Calculated properties

At the HSE06 level, the O(i)–H(i) center in monoclinic HfO2 (net magnetization 1 μB (q = 0), 0 μB (q = -1)) (remark: one charge is never the lowest (negative U); the host also self-traps holes; such energies were too low in their lab check) shows an E_em^vert (h⁺ capture, initial q = -1) of 0.18 eV and an E_abs for hole photoemission to the valence band from q = 0 (vertical) of 3.37 eV.
According to r2SCAN+rVV10, the etch step (*O)2SiF2 + CF4(g) → (*O)SiF3 + *OCF3 (CF4 breaking the Si-O back bond; once the site has reacted with 1 HF) on amorphous SiO2 with 4.1 F per nm² (at the Si that starts bonded to F at 1.56, F at 1.57, O at 1.60 and O at 1.60 Å, whose 1.60 Å bond breaks, 1.45 nm² cell) (remark: one patch of a glass that a learned potential made; one site of one small amorphous model; the surface is metastable, as it has a lower form) has a zero-point energy correction to the barrier relative to the adsorbed reactant of -0.02 eV, a zero-point energy correction to the TS energy with respect to the isolated reactants of 0.00 eV, a zero-point energy term in the adsorption energy of the pre-reaction complex of 0.02 eV and a ZPE correction to the reaction energy (separated reactants → product) of 0.02 eV.